| compound | functional | remark | log10 of the backward rate constant in site⁻¹ s⁻¹ at 300 °C and unit coverages |
|---|---|---|---|
| the reaction RhCp(CO)* → Rh(Cp)* + CO* on Rh(100) | harmonic transition-state theory on optB88-vdW//rev-vdW-DF2 | the same calculation in rev-vdW-DF2 missed its lab check on barriers | 10.7 |
| reaction Ru(C2H5)Cp(CO)2* + O* → Ru(C2H4)Cp(CO)2* + OH* on Ru(10-11) | harmonic transition-state theory on optB88-vdW//rev-vdW-DF2 | the same calculation in rev-vdW-DF2 missed its lab check on barriers; a ligand is bound by another atom than usual; an adsorbate's ring lies on the surface, and has nearly left its metal; the barrier may be far too high, as the path may not begin at the reactant's lowest pose; only an estimate, as no saddle converged; further bonds break past the saddle | -7.7 |